compound & theory & remark & substitution energy (Mo taken from solid Mo, Cu returned to solid Cu) [eV] & segregation energy (from the like site 3.5 Å deep, negative if this site is favored) [eV] \\
\hline
Al-terminated θ-CuAl2(001) with one Cu atom 1.0 Å below the surface replaced by Mo & r2SCAN+rVV10 on rescaled rev-vdW-DF2 geometries & the same calculation in rev-vdW-DF2 missed its lab check on pure metals & 0.85 & -0.77 \\